DFT results

compound  theory  remark  result  experimental value
a-Al0.5Ca0.5O0.91N0.23/Si3Ge heterojunction  r2SCAN with hybrid band edges  a learned potential made the glass; this method failed its lab check  conduction band offset (CBO, the insulator relative to the semiconductor) 1.455 eV; valence band offset (VBO, barrier for holes) 1.947 eV  -
CuAlTe2(103) [I-42d] covered by Ta2AlC(0001) [P6_3/mmc]  r2SCAN+rVV10  -  minimum interfacial distance 2.56 Å; interfacial dipole energy -0.18 eV  -
crystalline Mo3HfN4 on amorphous HfO2  r2SCAN with HSE06 band edges  a learned potential made the glass; doubtful  hole Schottky barrier 4.09 eV  -
SrSn0.25Ti0.75O3/La0.5Bi0.5ScO3 interface on a (001) La0.5Bi0.5ScO3 substrate  a dielectric-dependent hybrid + SOC  -  band offset VBM(first layer) − VBM(second layer) -0.659 eV; computed energy gap of the first layer 3.708 eV; computed energy gap of the second layer 3.841 eV  -
Au(111) on SiC(10−10) (4H structure)  r2SCAN+rVV10 with HSE06 band edges  -  electron Schottky barrier 1.73 eV  Au on SiC (4H): Schottky barrier for electrons 1.8 eV (Si face, zero-field barrier, C-V)
NaNb0.5Sb0.5O3/NaTa0.5Sb0.5O3 interface on a (001) NaTa0.5Sb0.5O3 substrate  a dielectric-dependent hybrid + SOC  -  band offset VBM(first layer) − VBM(second layer) 0.139 eV; computed energy gap of the first layer 4.894 eV; computed energy gap of the second layer 5.507 eV  -
film of crystalline HfNbN2 on a-HfSiO4  r2SCAN with HSE06 band edges  a learned potential made the glass; doubtful  hole Schottky barrier 3.499 eV  -
InAs(110) [F-43m] covered by TaSb2(20-1) [C2/m]  r2SCAN+rVV10  this method failed a lab check: work of separation  separation work 0.70 J m⁻²  -